First-principles data

Zn substituting for Al (site 3 of 3) in InAlAsSb (P3m1) (1 in 9) was studied in GGA-PBEsol, where its theoretical energy gap between occupied and unoccupied states equals 0.000 eV. A neutral vacancy on the La sublattice in LaCr2BO6 (#155) (40-atom cell) was studied in GGA-PBE, where its avg. 1NN radial relaxation around the defect (+ outward, − inward) equals -0.383 Å and its largest host-atom relaxation distance equals 0.499 Å.